| Formula | Symmetry | Case | Method | E$_{surf}$ of the energetically preferred (001) termination in the S-rich limit [J/m^2] | (001) work function (most stable termination, S-rich limit) [eV] |
|---|---|---|---|---|---|
| H-phase Ti$_2$CS | - | face: (0 0 1), rich: S | r2SCAN+rVV10 | 1.17 | 5.76 |
| WC-type HfS | P-6m2, no. 187 | face: (0 0 1), rich: S | r²SCAN | 0.87 | 5.71 |